[HISS+SOC] tetragonal CHfInSc2 in P4/mmm, +1.5% strain applied along the [110] axis: calculated band gap = 0.00 eV
[Stillinger-Weber (force field)] triclinic Cd2S5SeZn4 in P1, +3% [001] uniaxial strain, lateral dimensions fixed: strain energy E_s = 7.413 meV/atom, stress along the uniaxial loading direction (positive for tension) = 3.643 GPa
[PBEsol] tetragonal InNaO4Sn in I-4: ε(0) = 6.7
[PET-OMat-S (machine-learned potential)] η-AuSn4 in Ccce: E_f = -0.09 eV atom⁻¹; vs observed: AuSn4 (η, Aea2): formation enthalpy = -38.7 kJ/mol (273 K)
[PBEsol] ZrAl2Si in I-4m2: phonon-limited in-plane resistivity ρ_ab at 300 K = 24.99 μΩ-cm, phonon-limited resistivity along the c axis at 300 K = 54.07 μΩ-cm, λ_ep = 0.228, mean free path l_e of conduction electrons at 300 K = 13.00 nm
[PBEsol] monoclinic In2Li2SSe4Zn in Cm: mass density = 4.492 g/cm³, mean NN distance = 2.438 Å, cell parameter a = 21.21 Å, b-axis length = 4.088 Å, c-axis lattice parameter = 5.820 Å, β angle of the conventional unit cell = 105.8 °
[r²SCAN+D4] Na2LaBiS4 in P2/m, +1.5% uniaxial strain along [100]: softest optical mode frequency at q = 0 (negative if unstable) = 44.26 cm-1, relative permittivity ε_r (electronic contribution, averaged over directions) = 5.956, orientationally averaged refractive index in the long-wavelength limit = 2.440
[SG4] rhombohedral Ag8F6S in R-3: softest optical mode frequency at q = 0 (negative if unstable) = 23.47 cm-1
[r2SCAN] tetragonal Be2STe in I-42d, (001) plane strained biaxially by +2.4%: calculated band gap = 2.38 eV
[r²SCAN+D3(BJ)] triclinic Po3S5Se in P1: hole effective mass m_h* harmonically averaged over directions = 0.295 m_0, largest normal-mode wavenumber at the simulation cell's Brillouin-zone center = 435.4 cm-1, mixing energy relative to PoSe2 and PoS2 in the C2/m structure = 4.009 meV/atom
[rVV10] trigonal cadmium selenide in P3221: largest normal-mode wavenumber at the simulation cell's Brillouin-zone center = 190.9 cm-1
[r²SCAN+D3(BJ)] rhombohedral zinc indium telluride in R3m: calculated lowest direct band-gap energy E_dir = 0.502 eV; vs observed: ZnIn2Te4 (I-4): smallest direct gap = 1.87 eV (reflectivity)
[r²SCAN+D4] AsP in P-3m1, at 2 GPa: near-Fermi-level density of states (DOS, window half-width ≈ 0.2 eV) = 0.147 states/eV per atom
[PBEsol] Cd4Hg2S4TeSe in P1 (remark: doubtful: it relaxed to a cell whose proportions differ from the given one's by over 8%): Voigt–Reuss–Hill shear modulus = 15.98 GPa, Young's modulus E in the Hill approximation = 43.72 GPa, largest normal-mode wavenumber at the simulation cell's Brillouin-zone center = 282.5 cm-1, mixing energy relative to Cd2HgS2Te and Cd2HgS2Se in the Cm structure = 2.050 meV/atom, VRH Poisson's ratio = 0.368, v_L (polycrystal) = 3.537 km/s
[SevenNet-l3i5 (machine-learned potential)] Y2InN in R-3m: C44 = 40.87 GPa, VRH Poisson's ratio = 0.327, v_L (polycrystal) = 4.756 km/s, S-wave velocity of the polycrystalline material = 2.410 km/s, θ_D^el = 291.8 K
[MVS] rhombohedral Mg5SSeTe3 in R3m, -0.8% strain applied along the [0001] axis: calculated lowest direct band-gap energy E_dir = 2.937 eV